Calculated properties

[RPBE-D3//r2SCAN+rVV10] SiMe3(NMe2) adsorbed on fluorinated rutile GeO2(110), with 5.6 terminal F and 5.6 bridging F per nm², molecularly adsorbed at 0.93 per nm² (remark: not checked against measurements; the gap nearly closes, so it's sensitive to the cell and method; depends on the slab's thickness): E_ad (negative values indicate attraction to the surface) = -0.95 eV
[r2SCAN] BP (F-43m) with a substitutional germanium concentration of 2.7×10²¹ cm⁻³ (6.25% of the phosphorus sublattice), periodically doped with neutral impurities, r2SCAN cell parameters from before doping, excluding SOC (remark: not checked against measurements): distance of E_F below the VB edge (undoped host, equal number of holes, jellium countercharge) = 0.550 eV
[RPBE on r2SCAN geometries] GaN(10-10), with one F on each top Ga and one H on each top N, recoil ejection of GaF from the surface, kick along the outward normal to the group GaF as a whole, which has 3 Ga-N bonds to the surface and whose Ga lies 1.60 Å below the highest atom, 0.99 nm² cell at 0 K (remark: not checked against measurements): ΔE for removal of neutral GaF to infinity (all atoms frozen) = 5.27 eV
[HSE06] zinc oxide ZnO, Te substitutional on O, M_tot = 1 μ_B at q = +1, M_tot = 0 μ_B at q = 0 (remark: such energies were too low in their lab check): vertical optical emission energy, conduction band to defect, charge +1 before capture = 1.04 eV, vertical defect-to-conduction-band transition energy, initial charge 0 = 2.26 eV, vertical emission energy for radiative capture of a hole by the defect in charge state 0 = 0.29 eV, optical ionization energy (vertical) for hole detrapping from charge +1 = 1.51 eV
[PBE0-D3(BJ)//ωB97X-D3(BJ)] insertion reaction In(CH3)3 + GeH2 → In(GeH2CH3)(CH3)2 in the gas phase: ΔH_r(T = 298 K) = -223.8 kJ mol⁻¹
[RPBE on r2SCAN geometries] added Bi atom in a-Ta4N, optimized from starting points in the largest free-volume pockets, avg. over sites (remark: the same calculation in r2SCAN missed its lab check; a learned potential made the glass; single hops understate the barrier to diffusion): lowest single-hop migration barrier = 2.28 eV, solution energy at the saddle point of the lowest-barrier hop, relative to bulk Bi = 3.57 eV
[rev-vdW-DF2] reaction IrCp(CO)2* → Ir(CO)2* + (Cp)* on Ir(111) precovered with 5.6 NH per nm², in-plane cell area 1.61 nm² (remark: this method missed its lab check on clean surfaces' barriers; the layer rearranges into a lower form than its reference; the layer has a lower arrangement that the search missed; the barrier may be too high, as the path starts above the reactants' lowest state; counts from the reactant's rearranged layer; the top may be too high, as its layer is in a higher form than the reactant's; the search may have missed a lower arrangement of the layer; no saddle was found on the path): energy of the highest point on the proposed path relative to the adsorbed reactant = 2.62 eV
[rev-vdW-DF2] pristine (110) facet of Cu, ordered monolayer of the phosphonic acid C6H7O3P (R-PO(OH)2 → RPO3H* + ½ H2, R = phenyl), Γ = 4.46 molecules nm⁻², 2/cell (remark: this kind of calculation missed its lab check; a proton has passed between the heads, so the equation gives their average form): film thickness from the topmost atom of the uncoated substrate to the topmost atom of the monolayer, ignoring hydrogen = 6.8 Å
[LDA on PBEsol geometries] Ni3Al intermetallic (Pm-3m, cubic), randomly distributed Al vacancies, defect concentration 12% on the Al sublattice, 2.9 per 100 sites overall, FM starting configuration (remark: any ferromagnetism of this host is weak, and may not be real): average magnitude of the atomic magnetic moments = 0.18 Bohr magnetons, largest local magnetic moment magnitude = 0.53 Bohr magnetons
[RPBE] a single Ni adatom on Ag(110) (remark: the same calculation in r2SCAN+rVV10 missed its lab check on barriers; the adatom is metastable, as it's lower once it enters or rearranges the surface): lowest hopping diffusion barrier = 0.291 eV, ΔE_hop, second easiest direction = 1.184 eV, E_exch, barrier for swapping with a top-layer atom = 0.224 eV
[r2SCAN+rVV10] amorphous Si2N2O with 1.7 NH2, 3.4 OH and 3.4 NH per nm², etch step (*N)(*O)2Si(OH) + H2O(g) → (*N)(*O)Si(OH)2 + *OH (H2O breaking the Si-O back bond), at the Si that starts bonded to O at 1.62, O at 1.63, O at 1.63 and N at 1.71 Å, whose 1.63 Å bond breaks, 1.18 nm² cell (remark: its edge-sharing tetrahedra may be unusually reactive; one patch of a glass that a learned potential made; one site of one small amorphous model; the surface is metastable, as it has a lower form): equilibrium length of the product's new Si-O bond = 1.66 Å, equilibrium length of the product's new O-H bond = 0.97 Å
[r2SCAN-D4/SMD//B3LYP-D4] Ge-H bond oxidation by aqueous HO2⁻ (SiGe cluster model GeH(SiH3)2-H), one-step oxidation, [etchant] = 1 M, 3 extra explicit H2O (remark: this method missed its lab check): relative Gibbs energy of the pre-reactive complex (25 °C, separated reactants as zero) = 21.7 kJ mol⁻¹, transition-state Gibbs free energy relative to separated reactants, Ge-O and H-O formation, Ge-H and O-O cleavage and H transfer at 25 °C = 78.5 kJ mol⁻¹, free energy of the product complex with respect to the isolated reactants at 25 °C = -334.0 kJ mol⁻¹
[r2SCAN+rVV10] Ta(NMe2)5 adsorbed on bare β-Si3N4(0001), coverage 0.67 per nm², reacted: split into TaC8H23N4 (on N and Si), H (on N) and C2H6N (on Si), 1 Ta-N and 1 C-H bonds opened (remark: not checked against measurements; the surface is metastable, as it has a lower form; other products may be lower): reaction energy for chemisorption from the gas, with reaction at the surface (negative = exothermic) = -5.74 eV
[PBEsol] hydroxylated (101) face of α-cristobalite SiO2 with 4.9 OH nm⁻² present as single silanols, band of the Si-O stretch of OH bonded to Hf and Si (one mode per cell) at the reacting site before the step O-HfCl3* + H → O-HfCl2* + HCl (earlier: HfCl4 binds at O-H and loses Cl as HCl), in-plane cell area of 1.6 nm² (remark: such values missed their lab check in r2SCAN+rVV10; less sure, as it couples to atoms that were held): harm. freq. = 807 cm⁻¹
[r2SCAN on r2SCAN+rVV10 geometries] pristine (010) facet of β-phase Ga2O3, surface O atom (bonded to 2 Ga, and to Si of the adsorbate; level with the adsorbate-free surface's top heavy atom; one of 2 alike) beside reacted SiH2Cl2 (split into SiH2 (on O) and 2 × Cl (on Ga)), adsorption density 0.73 nm⁻² (remark: the surface is metastable, as it has a lower form; other products may be lower): Bader atomic charge q(O) in the electronic ground state = -1.47 e, Bader charge of O with the core hole (hole charge included) = -0.88 e, full span of initial-state O 1s XPS shifts within the set of like atoms (highest − lowest) = 0.30 eV
[harmonic transition-state theory on RPBE//rev-vdW-DF2] surface reaction CH3OH(ads) → CH3(ads) + OH(ads) on CO-covered Rh(211) (9.4 CO per nm²), in-plane cell area 1.07 nm²: log10 γ (reaction probability per gas-phase collision with the surface, no blocking by the layer, 300 °C) = -28.4